Simulation summary

orthorhombic ZrSiC2 [Pmn21, no. 31]; PET-MAD-S 1.6 (machine-learned potential); Hill shear modulus: 128.0 GPa; VRH Young's modulus: 317.1 GPa; ν_VRH: 0.239; longitudinal wave velocity of the polycrystalline aggregate: 8.621 km/s; polycrystalline transverse sound velocity: 5.049 km/s; Debye characteristic temperature from elastic data: 730.9 K